## C21H48N3NaZn (P1)
HSE06 results
calculated E_g: 4.0 eV

## BaSrMgSbP (Cmc2_1)
r²SCAN+rVV10 results
energy spacing of the two uppermost valence bands: 0.28 eV

## PtZn2Ga (P63/mmc)
r²SCAN results
calculated E_g: 0.0 eV

## InGaSiF6 (P3m1)
r²SCAN results
zz component of the In electric-field-gradient tensor in its principal axis system: -0.175 ×10²¹ V/m²
indium electric field gradient (EFG) asymmetry parameter: 0.00
In quadrupolar coupling constant C_Q (absolute value): 3.26 MHz
maximum indium nuclear quadrupole resonance (NQR) frequency: 0.544 MHz
zz component of the Ga electric-field-gradient tensor in its principal axis system: -0.99 ×10²¹ V/m²
gallium electric field gradient (EFG) asymmetry parameter: 0.00

## SrLa3Fe4O12 (Pm)
r²SCAN+U results
mean Bader basin volume V_Bader of Sr: 15.5 Å^3
mean Bader basin volume V_Bader of La: 17.4 Å^3
mean Bader basin volume V_Bader of Fe: 7.1 Å^3
mean Bader basin volume V_Bader of O: 12.0 Å^3

## ScZn2Ge (P4/mmm)
r²SCAN results
calculated E_g: 0.0 eV

## Nb8In (I4/mmm)
r²SCAN results
mean net atomic charge of Nb from Bader analysis: 0.09 e
mean net atomic charge of In from Bader analysis: -0.74 e

## La3Al2TiO9 (C2/m)
HSE06 results
maximum absolute site-projected moment within Ti spheres: 0.64 Bohr magnetons

## SrAuAs2 (Cmcm)
r²SCAN results
ħω_p (intraband, unscreened): 5.35 eV
smallest principal Drude plasma energy ħω_p: 2.01 eV
lowest plasmon frequency: 12.36 eV
solar absorptivity of the opaque material: 46 %
T_lum (film thickness 10 nm): 50 %
width of the hyperbolic region: 1.20 eV

## Ba2Gd2Si4O13 (C2/c)
r²SCAN results
net spin moment: 0.0 Bohr magnetons per atom

## CuCoF4 (I4/mcm)
r²SCAN+U results
net spin moment: 0.3 Bohr magnetons per atom

## IrGe4 (P3_121)
r²SCAN results
formation enthalpy: -0.1 eV atom⁻¹